DFT results

SCAN run on N6NbTi2W3 (P3m1, trigonal), at 10 gigapascals finished: DOS within ~0.4 eV of EF = 0.374 states/eV per atom
PBEsol run on ordered Mg0.25Cd0.75S0.5Se0.5 (P3m1, trigonal) finished: elastic constant C13 = 40.76 GPa, elastic constant C33 = 85.26 GPa, elastic constant C44 = 13.64 GPa, ν (Hill average) = 0.370, polycrystalline longitudinal elastic wave velocity vl = 4.048 km/s, transverse wave speed cT in a polycrystalline solid = 1.838 km/s